formula, space group, case, theory, result
BGe3Nb5, "P63/mcm, No. 193", -, r2SCAN-L, "near-Fermi-level density of states (DOS, window half-width ≈ 0.4 eV) 0.495 states/eV per atom"
Hf2Si4Ti3, "P21/c, No. 14", "substitutional Al on the Si site (Al_Si) (next to 3 Hf, 1 Si and 5 Ti), 12.5% Al", HLE17, "near-Fermi-level density of states (DOS, window half-width ≈ 0.4 eV) 0.726 states/eV per atom"
AlC2Zr3 MAX phase, -, -, DFT-PBEsol, "near-Fermi-level density of states (DOS, window half-width ≈ 0.4 eV) 0.308 states/eV per atom"
Mo2S8TaW, "Pm, No. 6", -, MS-B86bl, "near-Fermi-level density of states (DOS, window half-width ≈ 0.4 eV) 0.237 states/eV per atom"
Ba4Ca3Sr, "P4/mmm, No. 123", "substitutional Zr on the Sr site (Zr_Sr), 1 in 4", r2SCAN+SOC, "near-Fermi-level density of states (DOS, window half-width ≈ 0.4 eV) 1.531 states/eV per atom"
GaMgPt5, "P4/mmm, No. 123", -, r2SCAN+SOC, "near-Fermi-level density of states (DOS, window half-width ≈ 0.4 eV) 0.731 states/eV per atom"
Cu4HfSc5, "P4/mmm, No. 123", "substitutional Nb on the Hf site (Nb_Hf), 1 in 4", DFT-r2SCAN, "near-Fermi-level density of states (DOS, window half-width ≈ 0.4 eV) 0.823 states/eV per atom"
Ge3SiC, C2/m, "P substituting for C, 1 in 6", DFT-r2SCAN, "near-Fermi-level density of states (DOS, window half-width ≈ 0.4 eV) 0.083 states/eV per atom"
MnPd4Zn3, "Pmmm, No. 47", -, DFT-r2SCAN, "near-Fermi-level density of states (DOS, window half-width ≈ 0.4 eV) 0.251 states/eV per atom; spin polarization near EF -15.65 %; G_Hill 58.06 GPa; VRH Young's modulus 154.8 GPa; largest single-site spin moment (m_max) 4.263 Bohr magnetons; Poisson's ratio (Voigt–Reuss–Hill average) 0.333"
Au6Cu3Ga2, P-1, "neutral Au vacancy (next to 6 Au, 4 Cu and 2 Ga), 33-atom cell", DFT-HSE06, "near-Fermi-level density of states (DOS, window half-width ≈ 0.4 eV) 0.241 states/eV per atom"
AlFe3Y2, "P63/mmc, No. 194", "neutral interstitial H (H_i), 36-atom cell", DFT-r2SCAN, "near-Fermi-level density of states (DOS, window half-width ≈ 0.4 eV) 1.015 states/eV per atom; spin polarization near EF -45.10 %; net spin magnetic moment per cell 34.11 Bohr magnetons; largest single-site spin moment (m_max) 2.607 Bohr magnetons"
Ga4SrY, "I-4m2, No. 119", "substitutional Sc on the Sr site (Sc_Sr), 1 in 5", DFT-HSE06, "near-Fermi-level density of states (DOS, window half-width ≈ 0.4 eV) 0.406 states/eV per atom"